Computed values

Task: estimate the rev-vdW-DF2//r²SCAN+rVV10 result for bis(tert-butylimido)bis(dimethylamido)molybdenum adsorbed on a full inhibitor layer of butylphosphonic acid (bound by BuPO3H2 → PC4H10O3* + ½ H2; 5.4 per nm²) on bare W(110) (1.48 nm² cell) (remark: not checked against measurements; the reference layer relaxed to a lower form).
Answer: adsorption energy of the intact molecule, negative when bound -0.62 eV

Task: estimate the RPBE//r²SCAN+rVV10 result for the reaction In(HCOO)* + 2 F* → In vacancy + InF2(HCOO)(g) at a top In atom (originally bonded to 6 F) on InF3(01-12) (1.17 nm² cell) (remark: not checked against measurements).
Answer: E$_{des}$(etch product) 3.20 eV

Task: estimate the PBEsol result for Cu migration by the interstitial mechanism in C [Fd-3m] (path: the lowest for long-range travel, charge 0) (remark: a rival form or path lies close; the same calculation in r2SCAN missed its lab check).
Answer: lowest principal component of the activation elastic dipole tensor, transition state minus the orientation average of the ground state (positive if the crystal expands) -20.5 eV, intermediate principal value of the saddle-point elastic dipole tensor relative to the orientation-averaged ground state (positive = expansive) -11.6 eV and largest eigenvalue of ΔP$_{ij}$ = P$_{ij}$(saddle) − ⟨P$_{ij}$(ground state)⟩ averaged over orientations (positive for lattice expansion) 24.2 eV

Q: What does r²SCAN-D4//ωB97X-D3(BJ) give for gaseous Mo(O)H2 (name: dihydridooxomolybdenum) (remark: not checked against measurements; a ground state's spin is unsure)?
A: The adiabatic EA is 1.31 eV and the vertical detachment energy of the anion is 1.31 eV.